Calculated properties

[r2SCAN+D3(BJ)] 4H(a)-tantalum(IV) selenide, antimony substitutional on tantalum (SbTa) (site 1 of 3), on 1 of 12 sublattice sites: energy of substitution = 3.78 eV
[DFT-r2SCAN] wolframite indium orthotantalate [P2/c], phosphorus substitutional on oxygen (PO) (next to 1 In and 2 Ta), 3.12% P doping: cell parameter a = 4.869 Å, cell parameter along the b axis = 5.854 Å, length of lattice vector c = 5.220 Å, mean dopant–neighbour distance over the 3 closest atoms = 2.428 Å, lattice volume change on a per-atom basis = 2.485 %